DFT results

Crystal & System & Functional & Remark & Ligand uptake energy (negative = exothermic) [eV] \\
\hline
F-terminated m-HfO$_{2}$(-111) (18.3 F nm⁻²) & reaction Hf* + THF(g) → Hf(THF)* at a top Hf atom (originally bonded to 6 F; already out on the surface, 6.3 Å from its lattice site), for a reconstructed variant of the surface, lateral cell area 1.31 nm² & r²SCAN+rVV10 & not checked against measurements; a state may be metastable; the surface has many rebuilt forms, and lower ones may exist; the surface is metastable, as it has a lower form & -1.75 \\